Within HSE, the point defect Au_Hf in zircon-type HfSiO4 is found to have a distance between Au and its nearest neighbor O in the 0 charge state of 2.00 Å, a magnitude of the Au displacement from its lattice site for defect charge 0 of 0.35 Å, a distance between Au and its nearest neighbor O in the -1 charge state of 2.02 Å, a magnitude of the Au displacement from its lattice site for defect charge -1 of 0.09 Å, a distance between Au and its nearest neighbor O in the -2 charge state of 2.17 Å and a magnitude of the Au displacement from its lattice site for defect charge -2 of 0.00 Å.